* HfTeO5 [No. 15]: DFT-r2SCAN per-atom electron population of the occupied Hf(5d) states 1.7, VBM-referenced center of mass of the occupied Hf 5d partial DOS -3.71 eV, per-atom electron population of the occupied Te(5s) states 0.6, VBM-referenced center of mass of the occupied Te 5s partial DOS -10.14 eV, per-atom electron population of the occupied Te(5p) states 1.2, VBM-referenced center of mass of the occupied Te 5p partial DOS -6.19 eV
* BaPd2Ga2 [No. 139]: DFT-r2SCAN per-atom electron population of the occupied Ga(4p) states 2.1, centroid of the occupied Ga 4p PDOS (EF = 0) -2.98 eV
* Ca(NH3)2Cl2 [No. 74]: r2SCAN+rVV10 per-atom electron population of the occupied N(2p) states 4.4, VBM-referenced center of mass of the occupied N 2p partial DOS -3.77 eV, per-atom electron population of the occupied H(1s) states 0.5, VBM-referenced center of mass of the occupied H 1s partial DOS -5.37 eV, per-atom electron population of the occupied Cl(3p) states 5.8, VBM-referenced center of mass of the occupied Cl 3p partial DOS -1.04 eV
* NaInPu2Cl8 [P2/m]: r2SCAN+U per-atom electron population of the occupied In(5s) states 1.9, VBM-referenced center of mass of the occupied In 5s partial DOS -1.84 eV, per-atom electron population of the occupied In(5p) states 0.7, per-atom electron population of the occupied Pu(6d) states 1.7, per-atom electron population of the occupied Pu(5f) states 5.2, VBM-referenced center of mass of the occupied Pu 5f partial DOS -0.96 eV
* ZrNiPdGa [F-43m]: DFT-r2SCAN per-atom electron population of the occupied Zr(4d) states 3.0, centroid of the occupied Zr 4d PDOS (EF = 0) -2.94 eV, per-atom electron population of the occupied Ni(3d) states 8.9, centroid of the occupied Ni 3d PDOS (EF = 0) -1.90 eV, per-atom electron population of the occupied Pd(4d) states 9.2, centroid of the occupied Pd 4d PDOS (EF = 0) -4.00 eV
* ScSe2I2 [P-1]: r2SCAN+rVV10 per-atom electron population of the occupied Sc(3d) states 1.7, per-atom electron population of the occupied Se(4p) states 4.1, VBM-referenced center of mass of the occupied Se 4p partial DOS -2.91 eV, per-atom electron population of the occupied I(5p) states 5.4, VBM-referenced center of mass of the occupied I 5p partial DOS -1.64 eV
* CrFe4Al3 [P4/mmm]: DFT-r2SCAN per-atom electron population of the occupied Cr(3d) states 5.3, centroid of the occupied Cr 3d PDOS (EF = 0) -2.12 eV, per-atom electron population of the occupied Fe(3d) states 6.9, centroid of the occupied Fe 3d PDOS (EF = 0) -2.51 eV, per-atom electron population of the occupied Al(3p) states 2.4, centroid of the occupied Al 3p PDOS (EF = 0) -4.03 eV
* Ir2PtGe4 [C2/m]: DFT-r2SCAN per-atom electron population of the occupied Ir(5d) states 8.1, centroid of the occupied Ir 5d PDOS (EF = 0) -3.10 eV, per-atom electron population of the occupied Pt(5d) states 8.9, centroid of the occupied Pt 5d PDOS (EF = 0) -4.42 eV, per-atom electron population of the occupied Ge(4s) states 1.5, centroid of the occupied Ge 4s PDOS (EF = 0) -8.89 eV
* Sc4ZnGa3 [No. 166]: DFT-r2SCAN per-atom electron population of the occupied Ga(4p) states 2.6, centroid of the occupied Ga 4p PDOS (EF = 0) -2.52 eV
* IrAsS [Pmn21]: DFT-r2SCAN per-atom electron population of the occupied Ir(5d) states 7.9, VBM-referenced center of mass of the occupied Ir 5d partial DOS -3.10 eV, per-atom electron population of the occupied As(4s) states 1.6, VBM-referenced center of mass of the occupied As 4s partial DOS -11.40 eV, per-atom electron population of the occupied As(4p) states 3.2, VBM-referenced center of mass of the occupied As 4p partial DOS -4.14 eV
* Sc5Ag [No. 123]: DFT-r2SCAN per-atom electron population of the occupied Sc(3d) states 1.9, centroid of the occupied Sc 3d PDOS (EF = 0) -0.94 eV, per-atom electron population of the occupied Ag(4d) states 9.7, centroid of the occupied Ag 4d PDOS (EF = 0) -5.24 eV
* La2PdSn3 [No. 25]: DFT-r2SCAN per-atom electron population of the occupied Sn(5s) states 1.3, centroid of the occupied Sn 5s PDOS (EF = 0) -7.81 eV, per-atom electron population of the occupied Sn(5p) states 2.8, centroid of the occupied Sn 5p PDOS (EF = 0) -2.66 eV
* SrMg3Al2 [No. 12]: DFT-r2SCAN per-atom electron population of the occupied Al(3p) states 3.4, centroid of the occupied Al 3p PDOS (EF = 0) -1.68 eV
* Mo2TeSe3 [No. 156]: r2SCAN+rVV10 per-atom electron population of the occupied Mo(4d) states 5.3, VBM-referenced center of mass of the occupied Mo 4d partial DOS -2.90 eV, per-atom electron population of the occupied Te(5s) states 1.8, VBM-referenced center of mass of the occupied Te 5s partial DOS -11.53 eV, per-atom electron population of the occupied Te(5p) states 4.0, VBM-referenced center of mass of the occupied Te 5p partial DOS -3.40 eV
* Cu3Se4 [No. 12]: DFT-r2SCAN per-atom electron population of the occupied Cu(3d) states 9.6, centroid of the occupied Cu 3d PDOS (EF = 0) -2.78 eV, per-atom electron population of the occupied Se(4p) states 4.5, centroid of the occupied Se 4p PDOS (EF = 0) -3.62 eV
* Th5Sb4As [No. 166]: r2SCAN+rVV10 per-atom electron population of the occupied Th(6d) states 2.8, per-atom electron population of the occupied Th(5f) states 0.5, centroid of the occupied Th 5f PDOS (EF = 0) -1.71 eV, per-atom electron population of the occupied Sb(5s) states 1.4, centroid of the occupied Sb 5s PDOS (EF = 0) -9.68 eV, per-atom electron population of the occupied Sb(5p) states 3.6
* Au5Al [No. 12]: DFT-r2SCAN per-atom electron population of the occupied Au(5d) states 9.7, centroid of the occupied Au 5d PDOS (EF = 0) -4.73 eV, per-atom electron population of the occupied Al(3p) states 2.5, centroid of the occupied Al 3p PDOS (EF = 0) -4.86 eV
* ZrIrIn [No. 62]: DFT-r2SCAN per-atom electron population of the occupied Zr(4d) states 2.9, centroid of the occupied Zr 4d PDOS (EF = 0) -2.60 eV, per-atom electron population of the occupied Ir(5d) states 8.0, centroid of the occupied Ir 5d PDOS (EF = 0) -3.02 eV, per-atom electron population of the occupied In(5s) states 1.1, centroid of the occupied In 5s PDOS (EF = 0) -6.56 eV
* BiAl2Te4 [No. 87]: r2SCAN+rVV10 per-atom electron population of the occupied Bi(6s) states 2.0, VBM-referenced center of mass of the occupied Bi 6s partial DOS -10.22 eV, per-atom electron population of the occupied Bi(6p) states 2.6, VBM-referenced center of mass of the occupied Bi 6p partial DOS -2.06 eV, per-atom electron population of the occupied Al(3p) states 1.8, per-atom electron population of the occupied Te(5s) states 1.7
* In3AsSe6 [No. 2]: r2SCAN+rVV10 per-atom electron population of the occupied In(5s) states 1.0, VBM-referenced center of mass of the occupied In 5s partial DOS -5.92 eV, per-atom electron population of the occupied In(5p) states 1.6, per-atom electron population of the occupied As(4s) states 1.9, VBM-referenced center of mass of the occupied As 4s partial DOS -10.00 eV, per-atom electron population of the occupied As(4p) states 2.7
* SbP4O12 [No. 4]: DFT-r2SCAN per-atom electron population of the occupied Sb(5s) states 1.3, VBM-referenced center of mass of the occupied Sb 5s partial DOS -7.54 eV, per-atom electron population of the occupied Sb(5p) states 1.2, VBM-referenced center of mass of the occupied Sb 5p partial DOS -7.19 eV, per-atom electron population of the occupied P(3p) states 1.0, VBM-referenced center of mass of the occupied P 3p partial DOS -6.97 eV
* CaLa2N2 [Immm]: DFT-r2SCAN per-atom electron population of the occupied La(5d) states 1.7, centroid of the occupied La 5d PDOS (EF = 0) -2.47 eV, per-atom electron population of the occupied La(4f) states 0.2, centroid of the occupied La 4f PDOS (EF = 0) -2.47 eV, per-atom electron population of the occupied N(2p) states 4.1, centroid of the occupied N 2p PDOS (EF = 0) -2.93 eV
* YFe2Si3 [No. 63]: DFT-r2SCAN per-atom electron population of the occupied Y(4d) states 2.3, centroid of the occupied Y 4d PDOS (EF = 0) -3.11 eV, per-atom electron population of the occupied Fe(3d) states 7.1, centroid of the occupied Fe 3d PDOS (EF = 0) -2.67 eV, per-atom electron population of the occupied Si(3p) states 2.9, centroid of the occupied Si 3p PDOS (EF = 0) -4.75 eV
* Sr2RhZrO6 [No. 2]: DFT-r2SCAN per-atom electron population of the occupied Rh(4d) states 6.9, centroid of the occupied Rh 4d PDOS (EF = 0) -3.47 eV, per-atom electron population of the occupied Zr(4d) states 1.9, centroid of the occupied Zr 4d PDOS (EF = 0) -4.17 eV, per-atom electron population of the occupied O(2p) states 5.0, centroid of the occupied O 2p PDOS (EF = 0) -3.30 eV